Simulation summary

Q: What does vdW-DF2 give for Gd(NO3)(OH)2 (space group P21)?
A: The ΔH_f is -1.56 eV atom⁻¹.

Q: What does B3LYP give for CsGdCdSe3 (space group Cmcm, No. 63)?
A: The ΔH_f is -1.59 eV atom⁻¹.

Task: estimate the LAK result for chernovite-(Y) (YAsO4).
Answer: ΔH_f -2.65 eV atom⁻¹

In experiments on HgCl (I4/mmm), the formation enthalpy is -264.9 kJ/mol for Hg2Cl2 (calomel, 298.15 K).
Q: What does r2SCAN-L give for calomel (HgCl)?
A: The ΔH_f is -0.67 eV atom⁻¹.